First-principles data

With r2SCAN, of the electrons alone, we obtain for Ca2TlSbTe4 (Cmmm, no. 65) a refraction index of 4.134 and a linear birefringence of 0.292.
With r2SCAN+rVV10, we obtain for ReLu4Te2 (R-3m, no. 166) a V/N of 26.0 Å³/atom.
Calculations on AlCuLi2P2 (I-42d, no. 122) with r2SCAN meta-GGA yield an enthalpy of formation of -0.65 eV atom⁻¹.
Calculations on SnY2Te (P4/mmm, no. 123) with r2SCAN meta-GGA yield a V/N of 29.8 Å³/atom.
With isotropic Eliashberg theory in r2SCAN, we obtain for TlPb6S7 (R-3) a Tc obtained from the isotropic Eliashberg equations with the r²SCAN functional of 6.3 K.
With r2SCAN meta-GGA, we obtain for CsSbS2 (C2/c) an ε_elec from r2SCAN of 4.34.
With the Bethe-Salpeter equation (on r2SCAN's bands), we obtain for sodium stannite (Na2SnO2) (C2/c, no. 15) a BSE-calculated electron–hole binding energy of the lowest-lying spin-singlet exciton of 0.587 eV, an energy of the first bright exciton relative to the lowest singlet exciton of 0.000 meV, a splitting between the lowest singlet and the first non-dark singlet of 0.000 meV, a total oscillator strength of the first bright excitonic transition of 3.24 per nm³, an oscillator strength f of the lowest-energy bright exciton, maximized over light polarization of 9.7 per nm³ and a ΔEST of 362.2 meV.
Calculations on CaSiBr (P63/mmc, no. 194) with r2SCAN+rVV10 yield an enthalpy of formation of -1.27 eV atom⁻¹.
With r2SCAN meta-GGA, we obtain for Zr5Sb3As (P63/mcm) a calculated bandgap energy of 0.00 eV.
With r2SCAN meta-GGA, we obtain for Ca2C2NCl (P21/m) a theoretical density of 2.55 g cm⁻³ and a cohesion energy of 5.38 eV atom⁻¹.
Calculations on Pb3AgBa (I4mm, no. 107) with DFT-LDA yield a net magnetization of 0.00 μB per atom.
Calculations on HgSiSe3 (C2221, no. 20) with r2SCAN+rVV10 yield a calculated Kane energy at the minimum direct band gap of 3.06 eV and a calculated optical absorption edge minus bandgap of 0.24 eV.
Calculations on Pt4Hg2Si (P4/mmm) with linear response in r2SCAN yield an electron-phonon coupling constant λ (r2SCAN) of 0.26.
Calculations on InBaTl3I6 (I4mm, no. 107) with G0W0 with spin-orbit coupling yield a calculated bandgap energy of 2.73 eV.
With r2SCAN+rVV10, we obtain for wurtzite-derived Mg2SbN3 (Cmc21, no. 36) a net magnetization of 0.00 μB per atom.
With G0W0 with spin-orbit coupling, we obtain for VNb3Lu4O16 (P1, no. 1) a calculated bandgap energy of 4.99 eV.